DFT results

Task: estimate the PBEsol on HSE06 geometries result for a copper–yttrium defect pair (Cu_i–Y_Hf) in monoclinic HfO2 (space group #14) (charge +1, spin 1/2, about C1 symmetry, nucleus: Hf with 7 O at 2.05 to 2.20 Å and 1 Cu at 2.55 Å, 2.55 Å from the atom with the most spin) (remark: hardly checked against measurements for such a metal; the isotropic part lacks core polarization).
Answer: A_iso(¹⁷⁷Hf) -5.38 MHz and ¹⁷⁷Hf anisotropic hyperfine parameter b (A∥ = a + 2b) -0.22 MHz